First-principles data

With r2SCAN+rVV10//rev-vdW-DF2, we obtain for BHI(ads) → BH(ads) + I(ads) on the Mo(110) surface (remark: not checked against measurements) a reaction energy for separately adsorbed reactants and products of -1.16 eV. With rev-vdW-DF2//r2SCAN+rVV10, we obtain for the reaction [C8H17S]* + HfCl4 → Cl* + [C8H17S]HfCl3 at a full inhibitor layer of 1-octanethiol (bound by OctSH → C8H17S* + ½ H2; 6.1 per nm²) on clean Cu(111) surface (1.48 nm² supercell) (remark: not checked against measurements; from a constrained structure, not a true saddle) a transition-state energy relative to the separated reactants of 3.63 eV and an Ea from the adsorbed state of 3.92 eV. Calculations on an O atom (bonded to 2 Zr at 2.02 to 2.23 Å and 1 Hf at 2.11 Å; 3.0 Å from the defect's centre; 1.8 Å into the orthorhombic Hf0.5Zr0.5O2 from the interface) at an O vacancy (charge 0; 0.3 Å into the orthorhombic Hf0.5Zr0.5O2 from the interface) in a stack of amorphous SiO₂ with an orthorhombic Hf₀.₅Zr₀.₅O₂(100) overlayer with PBEsol ΔSCF on HSE06 geometries (remark: atoms' shifts narrowly missed their lab check; one small model of the interface; the alloy is an ordered stand-in) yield an O 1s core-level shift relative to the same atom in the defect-free structure of -0.02 eV, a contribution of initial-state effects to the oxygen 1s XPS shift compared with the same atom without the defect of 0.02 eV and a final-state term of ΔEB(O 1s) relative to the same atom in the defect-free model of -0.04 eV. Calculations on gaseous TiCl3(NHMe) (name: trichloro(methylamido)titanium) with ωB97M-V//ωB97X-D3(BJ) (remark: the ion is at best metastable) yield an E(cation, optimized) − E(cation, neutral geometry) of -0.66 eV. Calculations on the Al(C₂H₅)I₂* → AlI₂* + C₂H₅* step on the Al-terminated (110) facet of γ-TiAl with r2SCAN+rVV10//rev-vdW-DF2 (remark: this method puts whole depositions too far uphill; the slab's lower magnetic state isn't used) yield a reaction energy for separately adsorbed reactants and products of 0.18 eV. Calculations on the gas-phase dissociation MePO3H2 → CH3PO2OH + H (parent molecule: methylphosphonic acid) with CCSD(T)//ωB97X-D3(BJ) (remark: not checked against measurements) yield a bond dissociation energy D_0 of 4.91 eV. With r2SCAN+rVV10, we obtain for the (1̄11) surface of monoclinic HfO₂, bare at first, then loaded with 1.5 HF per nm² (1.31 nm² surface cell) a q_F from Bader charge analysis, averaged over added F with 1 Hf in the first coordination shell of -0.77 e and a mean F-Hf bond length for added F bonded to 1 Hf of 2.003 Å. With ωB97M-V//ωB97X-D3(BJ), we obtain for gaseous TiCl2(NH3) (name: amminedichlorotitanium) (remark: a ground state's spin is unsure; spin-contaminated) a ΔE for anion relaxation from the neutral equilibrium structure of -0.07 eV. With PBEsol (partly with r2SCAN force constants) + T-matrix and Boltzmann transport, we obtain for tungsten at the indium position (W_In) in InP (charge state +1, 2 unpaired electrons, free-carrier scattering neglected, defect concentration 1 × 10²⁰ cm⁻³) (remark: the same calculation in r2SCAN missed its lab check on dopants that give free carriers; the defect's scattering is probably a little low; leaves out scattering by the defect's spin or reorientation) an average inverse relaxation time for phonon-defect scattering at 0.5 THz of 0.032 ns⁻¹, an average inverse relaxation time for phonon-defect scattering at 1 THz of 1.0 ns⁻¹, an average inverse relaxation time for phonon-defect scattering at 1.5 THz of 16 ns⁻¹, an average inverse relaxation time for phonon-defect scattering at 2 THz of 44 ns⁻¹ and an average inverse relaxation time for phonon-defect scattering at 3 THz of 9.7 ns⁻¹. Calculations on an isolated system of one neutral cesium atom and one neutral mercury atom (lowest state found, referenced to the free atoms) with scalar-relativistic ωB97M-V (remark: not checked against measurements) yield a V(r = 1.5 Å) of 48.88 eV, a V(r = 1.6 Å) of 34.10 eV, a V(r = 1.8 Å) of 17.24 eV, a V(r = 2 Å) of 9.162 eV, a V(r = 2.2 Å) of 5.072 eV and a V(r = 2.4 Å) of 2.887 eV. With HSE06 on r2SCAN geometries, we obtain for an O atom (bonded to 1 Ga and 2 Zn; 2.87 Å from the defect) at interstitial H (charge +1; as a hydroxyl; nearest metals Ga at 2.4 Å, Zn at 2.5 Å, Zn at 2.6 Å, Ga at 2.8 Å and Zn at 3.1 Å) in amorphous oxide of Ga and Zn in the atomic ratio 1:2 (remark: such values missed their lab check; a learned potential made the glass; the sign means little, as η is near 1) a ¹⁷O NMR quadrupolar coupling parameter C_Q of -3.02 MHz. With rev-vdW-DF2, we obtain for the decomposition of the SiO adsorbate to O and Si adatoms on mixed Al/Sc-terminated Al₃Sc(111) a length of the breaking O-Si bond in the transition state of 2.41 Å, a rigid-slab imaginary frequency at the first-order saddle point, given as a positive number of 77 cm⁻¹, a net adsorbate charge at the transition state from Bader analysis of -2.34 e and a zero-point energy correction to the forward activation energy of 0.00 eV.